Simulation summary

tetragonal TiV2N(001) slab [#129] / DFT-r2SCAN (remark: on (001), N next to Ti, H to N) / r²SCAN co-adsorption energy of adjacent NH3 fragments 0.18 eV
tetragonal Ni2Be [#139] / DFT-r2SCAN / G 106 GPa / E-modulus 272 GPa
cubic Ti3TlN [#221] / DFT-r2SCAN / G 72 GPa / E-modulus 188 GPa
tetragonal AgCdGaTe3(110) slab [#122], against: TiO2 / band alignment (HSE06, as a correction to r2SCAN+rVV10) / electron barrier height Φ_e from rutile-phase TiO2 at the lowest-energy face calculated with HSE06 0.81 eV / VBO relative to rutile TiO2 (HSE06, positive for a VBM below that of the rutile) -2.87 eV / HSE06 barrier height min(Φ_e, Φ_h) from TiO2 (rutile) -2.87 eV
Ca2Eu2Mg2N [I41/amd] / r2SCAN+rVV10 / formation energy per atom -0.44 eV per atom
Lu2Hf2O7 [C2/m], (132) surface / DFT-r2SCAN / specific surface energy 1.29 J m-2
rhombohedral magnesium orthotellurate [#146] / DFT-r2SCAN / calculated minimum direct band gap 4.09 eV
rhombohedral Ni3Si4(10-14) slab [#166], non-spin-polarized / DFT-r2SCAN / workfunction 4.80 eV
orthorhombic HfZr2N(010) slab [#36] / DFT-r2SCAN (remark: on (010), with the saddle 0.98 eV below the gas) / DFT-r2SCAN reaction barrier for H2O dissociation starting from the free molecule and clean surface 0.00 eV
orthorhombic Ce3Si4 [#71] / DFT-r2SCAN / net magnetization 0.26 μ_B/atom
orthorhombic Mn3Pt7 [#65] / DFT-r2SCAN / density ρ 17.00 g/cm^3 / formation energy ΔE_cp relative to the most competing phases 5 meV/atom / energy of cohesion 5.49 eV per atom / electronic density of states at the Fermi level N(E_F) 0.60 per eV per atom
tetragonal La5InSe4 [#87] / the RPA on formation and cohesion (on r2SCAN's orbitals) / RPA formation energy -1.78 eV per atom
monoclinic Tl2Ti4O9 [#12] / DFT-HSE06 / calculated minimum direct band gap 4.06 eV
ScHf3Si4 [Pm], (101) surface / RPBE / H adsorption energy (RPBE) -1.13 eV
half-Heusler MgCuBi(100) slab [#216] / DFT-r2SCAN / specific surface energy 0.75 J m-2
Na2Au3Zn [R-3m] / r2SCAN+rVV10 / density ρ 10.29 g/cm^3 / formation energy ΔE_cp relative to the most competing phases -38 meV/atom / energy of cohesion 2.91 eV per atom / electronic density of states at the Fermi level N(E_F) 0.24 per eV per atom